[DD-r2SCANH] GaAlTeS (space group P3m1, No. 156), Sb substitutional on Te (Sb_{Te}), 1 in every 9 substituted (remark: doubtful: the k-mesh, or the interpolation on it, may be too coarse): calculated widest gap in the density of states around EF = 0.785 eV, net spin magnetisation per cell = 1 μ_B, maximum local spin moment = 0.235 μ_B
[MS-PBEl] Mg2SiO4 (space group I4_1/amd, No. 141), Nb substitutional on Mg (Nb_{Mg}), 1 in every 8 substituted: net spin magnetisation per cell = 3 μ_B, maximum local spin moment = 2.024 μ_B
[r2SCAN meta-GGA] PtNi2Si3 (space group R3m), neutral Si vacancy (site 1 of 3), 24-atom cell: near-Fermi-level density of states (DOS, window half-width ≈ 0.4 eV) = 0.390 states/eV per atom
[r2SCAN+rVV10] Fr2NiCl6 (space group Fm-3m, No. 225), (1 1 0) surface, 14.5 Å thick film: calculated energy band gap = 0.81 eV
[r2SCAN+D4] Cd2HgZn2Se5 (space group R3m, No. 160), (11-20) surface, 6.3 Å thick film: E_vac − E_CBM = 4.10 eV
[HSE06 hybrid DFT] YB2C (space group Pbam, No. 55), S substitutional on B (S_{B}) (next to 1 B and 2 C), 1 in every 16 substituted: energy of substitution = 2.86 eV
[DFT (PBEsol)] La3MnGaS7 (space group P6_3, No. 173) (remark: not the ground state): isotropic shear modulus μ (Hill approximation) = 30.09 GPa, modulus of elasticity (Hill average) = 77.63 GPa, elastic stiffness constant C11 = 109.3 GPa, elastic stiffness constant C12 = 36.78 GPa, elastic stiffness constant C13 = 49.19 GPa, elastic stiffness constant C33 = 72.26 GPa
[HISS] FeSO4 (space group Pmn2_1, No. 31) (remark: not the ground state): calculated energy band gap = 5.78 eV
[r2SCAN meta-GGA] RuPtAl4 (space group R-3m, No. 166), (11-20) surface, 8.3 Å thick film: vacuum work function = 4.52 eV
[HSEsol] Sr5Se4Te (space group I4/m, No. 87), (0 0 1) surface, 9.4 Å thick film: E_vac − E_CBM = 2.07 eV
[DFT (PBEsol)] Fe3CoPd4Mn4Ni4 (space group P2/m, No. 10) (remark: doubtful): E_f = 0.05 eV atom⁻¹
[HSE06 hybrid DFT] Pu2Ni2In (space group P4/mbm), (100) surface, 7.1 Å film (remark: not the ground state): calculated energy band gap = 0.00 eV
[HSE06 hybrid DFT] Ag2HgSiSe3Te (space group Cm, No. 8), S substitutional on Se (S_{Se}) (site 2 of 2), 1 in every 12 substituted: energy of substitution = -0.09 eV
[HSE06 hybrid DFT] Sc2InN3 (space group P4/nmm, No. 129), (0 0 1) surface, 13.6 Å thick film: calculated minimum direct energy gap = 1.300 eV
[DFT (PBEsol)] Tl3SeF (space group P2_1/m, No. 11): average volume per atom = 27.1 Å³/atom
[BEEF-vdW] Cu3AsS4 (space group P-43m), Pb substituting for Cu, 1 in 12 (remark: doubtful: it includes the strain energy of another functional's geometry): energy of substitution = 0.65 eV
[r2SCAN meta-GGA] Zr2TiGeO8 (space group I-4, No. 82), Ga substitutional on Ge (Ga_{Ge}), 1 in every 4 substituted: net spin magnetisation per cell = 0.997 μ_B, maximum local spin moment = 0.093 μ_B
[EAM (force field)] MoCo2Pt (space group I-4m2, No. 119): elastic stiffness constant C11 = 164.2 GPa, elastic stiffness constant C12 = 192.1 GPa, elastic stiffness constant C13 = 176.0 GPa, elastic stiffness constant C33 = 257.8 GPa, elastic stiffness constant C44 = 91.88 GPa
[vdW-DF-cx] YCuS2 (space group P3m1, No. 156), (11-20) surface, 7.7 Å thick film: calculated minimum direct energy gap = 1.799 eV
[HSE06 hybrid DFT] NiHfAs2 (space group Pnma, No. 62), (0 0 1) surface, 13.0 Å thick film (remark: doubtful: it includes the strain energy of another functional's geometry): surface energy σ = 1.30 J/m2
[r2SCAN+rVV10] BaZrO3 (space group I4/mcm), C substituting for O (6-fold site), 1 in 24: energy of substitution = 9.03 eV
[CAM-B3LYP] Pb6S5Se (space group Pmmm, No. 47): calculated widest gap in the density of states around EF = 3.272 eV, calculated ε(lowest unoccupied) − ε(highest occupied) = 3.272 eV
[HSE06 hybrid DFT] Rb2AuCuTe2 (space group C2/m, No. 12): average volume per atom = 40.7 Å³/atom
[HSE06 hybrid DFT] NaLiTe (space group Pnma, No. 62), (0 1 0) surface, 4.6 Å thick film: calculated minimum direct energy gap = 2.749 eV
[r2SCAN+D4] Ga3BN3P (space group P3m1, No. 156), neutral B-on-P antisite (B_{P}), 32-atom supercell (remark: doubtful: the moment doesn't fit the electron count, so bands are partly filled on this k-mesh): net spin magnetisation per cell = 0.625 μ_B, maximum local spin moment = 0.135 μ_B
[MACE-MPA-0 (machine-learned potential)] CrAl8 (space group I4/mmm), neutral Cr-on-Al antisite (next to 11 Al and 1 Cr), 27-atom cell, Cr-rich: defect formation energy = -0.25 eV
[DFT-LDA] Ga3Al2P2As3 (space group Cm, No. 8), neutral missing As atom (v_{As}) (next to 3 Al and 1 Ga), 30-atom supercell: calculated widest gap in the density of states around EF = 0.680 eV, calculated ε(lowest unoccupied) − ε(highest occupied) = 0.000 eV
[optB88-vdW] Sc4BiSb2 (space group I-42d, No. 122), neutral missing Bi atom (v_{Bi}), 28-atom supercell: near-Fermi-level density of states (DOS, window half-width ≈ 0.4 eV) = 1.119 states/eV per atom
[DFT (PBEsol)] Zr6CI12 (space group R-3), neutral I vacancy (2-fold site), 38-atom cell: net spin magnetisation per cell = 1 μ_B, maximum local spin moment = 0.198 μ_B
[EV93] Y2ScGa9 (space group P4/mmm, No. 123), neutral Y self-interstitial (Y_{i}), 24-atom supercell: near-Fermi-level density of states (DOS, window half-width ≈ 0.4 eV) = 0.406 states/eV per atom
[r2SCAN+SOC] Ba2Ag (space group P31m), Pd substituting for Ag (site 1 of 2), 1 in 9: near-Fermi-level density of states (DOS, window half-width ≈ 0.4 eV) = 1.071 states/eV per atom
[EV93] Fe3PdNi4 (space group Pmma), Co substituting for Fe (site 3 of 3), 1 in 12: near-Fermi-level density of states (DOS, window half-width ≈ 0.4 eV) = 0.806 states/eV per atom, spin polarization near the Fermi level = -61.04 %, net spin magnetisation per cell = 44.54 μ_B, maximum local spin moment = 2.937 μ_B